| Compound | System | Theory | Remark | Forward barrier [eV] |
|---|---|---|---|---|
| O vacancy near the a-Al2O3/SnO(001) interface | 2.7 Å into the amorphous Al2O3 from interface 1, total charge 0, reaction: the O vacancy + H2 → 2 H on its cations | HSE06+D3(BJ) | one path at one site in one model; not checked against measurements | 0.48 |